First-principles data

- NdCrTeO6 [P-31c]: r2SCAN+U Curie–Weiss temperature excluding 4f moments -28 K
- CDy₂Fe₂Si₂ [C2/m]: r2SCAN (remark: With all its spins parallel, the crystal lies 37 meV per spin above this order in r2SCAN, which is far less than in the model. So its spins don't follow the model, and none of these values can be relied on) Curie–Weiss temperature excluding 4f moments -748 K
- DyCoGa [Pnma]: r2SCAN Curie–Weiss temperature excluding 4f moments -351 K